GaN, Zn replacing Ga adjacent to F at an interstitial site, net charge 0 e by r2SCAN meta-GGA (remark: such values missed their lab check) -> initial-state N 1s binding-energy shift from the perfect crystal (one atom 3.6 Å from the defect's centre) 0.16 eV
AlN, Hf replacing Al adjacent to Y replacing Al, net charge +1 e by r2SCAN meta-GGA (remark: such values missed their lab check) -> initial-state N 1s binding-energy shift from the perfect crystal (one atom 1.3 Å from the defect's centre) 0.60 eV, initial-state N 1s binding-energy shift from the perfect crystal (one atom 2.0 Å from the defect's centre) 1.04 eV, initial-state N 1s binding-energy shift from the perfect crystal (mean over 2 atoms 2.7 Å from the defect's centre) -0.03 eV, initial-state N 1s binding-energy shift from the perfect crystal (mean over 2 atoms 3.1 Å from the defect's centre) 0.67 eV, initial-state N 1s binding-energy shift from the perfect crystal (one atom 3.3 Å from the defect's centre) 0.62 eV, initial-state N 1s binding-energy shift from the perfect crystal (one atom 3.6 Å from the defect's centre) 0.09 eV
hexagonal BN, Mg replacing B adjacent to Si replacing B, 0 charge state, lattice parameters fixed at experimental values by r2SCAN meta-GGA (remark: such values missed their lab check) -> initial-state N 1s binding-energy shift from the perfect crystal (one atom 1.1 Å from the defect's centre) -1.83 eV, initial-state N 1s binding-energy shift from the perfect crystal (one atom 2.0 Å from the defect's centre) -0.11 eV, initial-state N 1s binding-energy shift from the perfect crystal (one atom 2.1 Å from the defect's centre) -2.33 eV, initial-state N 1s binding-energy shift from the perfect crystal (one atom 2.7 Å from the defect's centre) -0.07 eV, initial-state N 1s binding-energy shift from the perfect crystal (one atom 2.9 Å from the defect's centre) -2.46 eV, initial-state N 1s binding-energy shift from the perfect crystal (one atom 3.1 Å from the defect's centre) 1.75 eV